| formula | space group | system | method | remark | result |
|---|---|---|---|---|---|
| capture of a free electron by vapor-phase MoH(CO) with dissociation to MoH⁻ + CO | - | - | ωB97M-V//ωB97X-D3(BJ) | not checked against measurements; a ground state's spin is unsure | thermochemical threshold at 0 K 0.31 eV |
| bare W(100) surface | - | one impact of a neutral 8 eV He atom, projectile launched perpendicular to the surface, aimed to miss top-layer tungsten by 0.46 Å and tungsten 1.5 Å deep by 1.80 Å, 0 K substrate, depths taken from the highest host atom, negative above it | r²SCAN molecular dynamics | one trajectory, not a mean | E$_{kin}$,slab(t = 20.2 fs) 0.47 eV; E$_{kin}$,slab(t = 23.7 fs) 0.46 eV; E$_{kin}$,slab(t = 27.2 fs) 0.44 eV; E$_{kin}$,slab(t = 30.6 fs) 0.41 eV; E$_{kin}$,slab(t = 71.2 fs) 0.13 eV |
| substitutional W on the Al site at the Σ5 (310)[001] symmetric tilt grain boundary in L1₂-ordered Al$_{3}$Sc | - | areal solute density 1/1.06 nm⁻² | r2SCAN meta-GGA | not checked against measurements | Rice-Wang change in work of separation per solute atom, solute left in its as-cleaved position (negative if embrittling) 1.13 eV; ΔW$_{sep}$ per unit area, no solute redistribution after cleavage 0.17 J m⁻²; as-cleaved fracture-surface segregation energy relative to substitutional solute in bulk Al$_{3}$Sc (negative = attractive) -0.37 eV |
| non-polar orthorhombic (Pbcn) HfO2 with Ge on 37.5% of the cation sites | - | stress-free, one quasi-random Hf20Ge12O64 cell | r²SCAN+rVV10 | - | average effective coordination number of Ge 5.5; mean bond distance of Ge to its bonded neighbours 1.902 Å; average effective coordination number of Hf 5.8; mean bond distance of Hf to its bonded neighbours 2.076 Å; average effective coordination number of O 2.7; mean bond distance of O to its bonded neighbours 1.993 Å |
| the gas-phase dissociation IrO2H2 → IrO2H + H | - | - | PBE0-D3(BJ)//ωB97X-D3(BJ) | not checked against measurements | bond dissociation energy at 0 K 1.90 eV |
| AlN:In (16.7 cat%), layered hexagonal structure with the layers fixed flat | - | on a wurtzite-phase (0001) template at +1% epitaxial strain, single quasirandom Al$_{40}$In$_{8}$N$_{48}$ supercell | HSE06 on r²SCAN+rVV10 geometries | this method missed its lab check | calculated band gap (counting any defect levels) 3.61 eV |
| cation-codoped polar orthorhombic HfO$_{2}$ containing Sc (12.5% of cation sites) and Nb (12.5% of cation sites) | - | zero pressure, one Hf$_{24}$Sc$_{4}$Nb$_{4}$O$_{64}$ SQS | r²SCAN+rVV10 | not checked against measurements | average ion-clamped dielectric constant ε$_{∞}$ 4.97 |
| amorphous In-Ga-Zn oxide (In:Ga:Zn = 3:1:2) | - | In atom (bonded to 5 O; to 6 O without the defect; 2.19 Å from the defect) at an O vacancy (charge +2; the missing O was bonded to 2 In and 2 Zn; nearest metals Zn at 1.9 Å, In at 2.2 Å, In at 2.3 Å, Zn at 2.5 Å and In at 3.6 Å) | r2SCAN meta-GGA | not checked against measurements; a learned potential made the glass; without the cell's charged background, about 0.2 eV higher per unit of positive charge; with the core hole its sign may differ | ΔE$_{B}$(In 1s, initial state) with respect to the pristine-film In average 0.28 eV; In 1s binding energy shift without final-state effects, relative to the same atom in the absence of the defect 0.38 eV |
| amorphous phase of In-Ga-Zn-O with 1:3:2 cation stoichiometry | - | H atom (neighbours Zn at 1.80 Å (which has 3 O); nearest O at 2.08 and 2.75 Å) with the most spin in its sphere at an O vacancy holding two H (charge +1; as two H on metals; the missing O was bonded to 1 In, 1 Ga and 2 Zn; nearest metals Ga at 1.7 Å, Zn at 1.9 Å, Zn at 2.3 Å, In at 2.8 Å and Zn at 3.5 Å) | LAK on r²SCAN geometries | a learned potential made the glass; this form is never the stable one in HSE06 | ¹H isotropic hyperfine coupling constant 1085 MHz; ¹H hyperfine interaction along the principal axis of weakest coupling 1080 MHz; ¹H hyperfine coupling tensor principal component (intermediate in magnitude) 1086 MHz; A$_{max}$(¹H) (hyperfine principal value of largest magnitude) 1090 MHz |
| tetragonal rutile tin dioxide | - | O vacancy defect, charge +1, spin 1/2, about C2v symmetry, nucleus: Sn with 6 O at 2.06 to 2.08 Å, 3.76 Å from the atom with the most spin, mean of 2 alike | HSE06 hybrid DFT | - | net spin within the atom's Voronoi cell 0.003 electrons; s-projected spin magnetization within the atom's PAW sphere 0.004 electrons |
| dissociative ionization of gaseous C$_{2}$F$_{5}$Br by electron impact to give CF$_{2}$Br + CF$_{3}$⁺ + 2 e⁻ | - | parent molecule: bromopentafluoroethane | PBE0-D3(BJ)//ωB97X-D3(BJ) | - | thermochemical threshold at 0 K 12.76 eV |
| Si(111), with one H on each top Si atom | - | etch step (*Si)GeH3 + HF(g) + H2O(g) → *SiH + GeH3F(g) + H2O(g) (HF breaking the last Ge-Si back bond, with H2O as the proton's relay), 1.15 nm² cell | r²SCAN+rVV10 | its k-points omit Γ, so the gap may be too wide | HOMO level of the slab before the etch step (E$_{vac}$ = 0) -5.06 eV; vacuum-aligned LUMO level of the starting slab -3.62 eV; vacuum-referenced energy of the slab's highest occupied state after reaction and desorption of any volatile product -5.05 eV; E$_{LUMO}$ of the reacted slab (E$_{vac}$ = 0, any gas product removed) -3.62 eV |
| a-InGaZnO$_{4}$ | - | O atom (bonded to 1 In, 1 Ga and 2 Zn; 2.70 Å from the defect) at interstitial H (charge -1; as H on metal; nearest metals Zn at 1.7 Å, Ga at 1.7 Å, Zn at 2.7 Å, Ga at 3.2 Å and Ga at 3.2 Å) | HSE06 on r²SCAN geometries | such values missed their lab check; a learned potential made the glass; usually not the lowest form at this charge | ¹⁷O quadrupole coupling C_Q (eQV_zz/h) 1.36 MHz |
| B–O bond cleavage in B(OH)$_{2}$-OSi(OH)$_{3}$ (a borosilicate glass cluster model) by HF in aqueous solution | - | 3 added explicit waters, c(etchant) = 1 mol/L, associative path instead of the lowest path located | LC-ωPBE-D3(BJ)/SMD//B3LYP-D4 | this method missed its lab check | activation free energy at 25 °C (largest rise from the reactants or any earlier minimum) 52.5 kJ mol⁻¹ |
| Ir_4 on TiN(111) with the next N plane completely substituted by O | - | non-reacted adsorption configuration | DFT (PBEsol) | the same calculation in r2SCAN+rVV10 missed its lab check; an idealized termination; the flat form isn't level | energy of the heaped or upright form less the flat-lying form -0.87 eV |
| cubic yttria | - | Mo substitutional on Y, substitutional site 8a, coordination number 6 with O ligands, mean bond length at the site 2.28 Å | r2SCAN meta-GGA | the spin is unsure | number of singly occupied orbitals in the +3 charge state 0.0; number of singly occupied orbitals in the +2 charge state 1; number of singly occupied orbitals in the +1 charge state 2; number of singly occupied orbitals in the 0 charge state 3; number of singly occupied orbitals in the -1 charge state 2; Mo local moment for q = +2 (PAW sphere) 0.84 Bohr magnetons |
| adsorbed ZrCl$_{4}$ on β-Si$_{3}$N$_{4}$(0001) with surface densities of 6.0 nm⁻² NH$_{2}$ and 6.0 nm⁻² NH | - | associative (non-dissociative) adsorption at 0.67 nm⁻² | r²SCAN+rVV10 | - | Bader net charge on the adsorbed molecule or its fragments -0.11 e; vacuum level shift ΔE$_{vac}$ due to adsorption 1.30 eV |
| rutile titanium dioxide | - | P substitutional on O | DD-RSH-CAM | this charge state isn't settled | shortest P–O separation, defect charge +7 1.50 Å; Δr(P) from the lattice site, q = +7 2.65 Å; shortest P–O separation, defect charge +5 1.57 Å; Δr(P) from the lattice site, q = +5 1.60 Å; shortest P–O separation, defect charge +4 1.57 Å; Δr(P) from the lattice site, q = +4 1.58 Å |
| one V atom on free-standing monolayer 1H-MoS2 with a vacancy of one Mo and three of its S neighbours (cut from the upper face) | - | where it lands from above, in a periodic sheet of 77 atoms | HSE06+rVV10 on r²SCAN+rVV10 geometries | - | highest occupied level relative to vacuum on the atom side -6.13 eV; absolute LUMO level on the vacuum scale, atom side -5.04 eV |
| gaseous TiOF2 | - | name: difluorooxotitanium | ωB97M-V//ωB97X-D3(BJ) | - | Ti(3d) character of the attached electron's orbital at the anion's equilibrium geometry 69 %; Ti(4s) character of the attached electron's orbital at the anion's equilibrium geometry 25 %; rms radius of the added electron's orbital at the anion equilibrium geometry 1.4 Å |
| GeF$_{2}$Cl$_{2}$⁻(g) → GeFCl$_{2}$(g) + F⁻(g) | - | - | ωB97M-V//ωB97X-D3(BJ) | not checked against measurements | 0 K dissociation energy 3.69 eV |
| a-Ga$_{2}$O$_{3}$ | - | Ga atom (bonded to 5 O; to 4 O without the defect; 3.63 Å from the defect) at an O vacancy (charge +2; the missing O was bonded to 3 Ga; nearest metals Ga at 2.4 Å, Ga at 2.5 Å, Ga at 2.6 Å, Ga at 3.5 Å and Ga at 3.5 Å) | HSE06 on r²SCAN geometries | such values missed their lab check; a learned potential made the glass; includes a lasting rearrangement of the glass | ⁷¹Ga C_Q -14.6 MHz |
| wurtzite aluminum nitride | - | N self-interstitial next to interstitial H, charge -1, spin 1/2, about Cs symmetry, nucleus: N with 4 Al at 1.76 to 1.94 Å and 1 N at 2.00 Å, part of the defect and with the most spin | PBEsol on HSE06 geometries | this charge is never the stable one | ¹⁴N isotropic hyperfine coupling constant 24.5 MHz; axial part b of the ¹⁴N hyperfine interaction (A∥ = a$_{iso}$ + 2b) 28.6 MHz; ¹⁴N NQCC 2.97 MHz; net spin within the atom's Voronoi cell 0.514 electrons |
| low quartz (silica) | - | interstitial N, charge 0, spin 1/2, about C1 symmetry, nucleus: O with 1 N at 1.31 Å, part of the defect and with the most spin | DD-PBE0 on HSE06 geometries | - | ¹⁷O isotropic hyperfine coupling constant -61.0 MHz; axial component of the ¹⁷O hyperfine tensor, (A∥ − A$_{iso}$)/2 -105 MHz; ¹⁷O quadrupolar coupling constant C$_{Q}$ 15.8 MHz; net spin within the atom's Voronoi cell 0.602 electrons |
| B2 Ta3 | #127 | after r2SCAN structural relaxation | r²SCAN+SOC + Boltzmann transport with a constant mean free path | not checked against measurements | transverse orbital magnetoresistance ratio averaged over three axes for field times mean free path of 100 T nm 1.4 %; transverse orbital magnetoresistance ratio averaged over three axes for field times mean free path of 1000 T nm 35 %; orbital LMR at B × MFP = 100 T nm (mean of three axes) 0.38 %; orbital LMR at B × MFP = 1000 T nm (mean of three axes) 6.2 % |
| alpha-quartz germania | #152 | N substitutional on O, charge +1, spin 1, about C1 symmetry, nucleus: O with 2 Ge at 1.72 to 1.77 Å, 2.79 Å from the atom with the most spin | HSE06 hybrid DFT | a lower, rearranged state exists | l = 1 component of the spin population in the atom's PAW sphere 0.039 electrons |
| AlH$_{3}$ adsorbed on the Cu (111) facet | - | - | detailed balance with unit sticking on r²SCAN+rVV10//rev-vdW-DF2 | the same calculation in rev-vdW-DF2 missed its lab check on binding energies; some starts fell apart, so it may be short-lived | log10 of the desorption rate constant in s⁻¹ at 200 °C -7.2; log10 of the desorption rate constant in s⁻¹ at 300 °C -3.1; log10 of the desorption rate constant in s⁻¹ at 400 °C -0.3 |
| non-crystalline In-Zn oxide of metal composition In:Zn = 1:3 | - | In atom (bonded to 5 O; 2.85 Å from the defect) at interstitial H (charge +1; as a hydroxyl; nearest metals Zn at 2.3 Å, In at 2.7 Å, Zn at 2.7 Å, Zn at 2.8 Å and In at 2.8 Å) | LAK on r²SCAN geometries | such values missed their lab check, which had only other elements; a learned potential made the glass | quadrupole coupling constant C_Q of ¹¹⁵In -184 MHz |
| vacancy-compensated Mg-doped Pca2₁ HfO$_{2}$, Mg on 6.25% of cation sites and vacancies on 3.12% of O sites | - | (001) film with ε$_{xx}$ = ε$_{yy}$ = +2% in the film plane, one quasirandom Hf$_{30}$Mg$_{2}$O$_{62}$ supercell, monodomain, index 1 for the long axis, index 3 for the polarization direction relative to fluorite | DFT-LDA | not checked against measurements | elastic stiffness coefficient c11 (Voigt notation) 316 GPa; elastic stiffness coefficient c22 (Voigt notation) 367 GPa; elastic stiffness coefficient c33 (Voigt notation) 367 GPa; elastic stiffness coefficient c23 (Voigt notation) 119 GPa; elastic stiffness coefficient c13 (Voigt notation) 101 GPa; elastic stiffness coefficient c12 (Voigt notation) 106 GPa |
| C$_{2}$H$_{4}$ adsorbed on the clean, buckled-dimer Ge(100)-p(2×2) surface | - | associative (non-dissociative) adsorption at 0.78 nm⁻² | r²SCAN+rVV10 | - | Bader net charge on the adsorbed molecule or its fragments -0.54 e; vacuum level shift ΔE$_{vac}$ due to adsorption -0.28 eV |
| As1 In4 P3 | #215 | Sn substitutional on P, atomically ordered alloy, each species in equilibrium with its pure elemental phase | r²SCAN+rVV10 with HSE06 band edges | not checked against measurements | defect formation energy at mid-gap 1.94 eV; thermodynamically stable charge state at E$_{F}$ = E$_{VBM}$ + E$_{g}$/2 -1 e |
| Cl⁺ fragment ion production via e⁻ + PClBr$_{2}$ → PBr$_{2}$ + Cl⁺ + 2e⁻ in the gas phase | - | - | ωB97M-V//ωB97X-D3(BJ) | not checked against measurements | thermochemical threshold at 0 K 16.25 eV |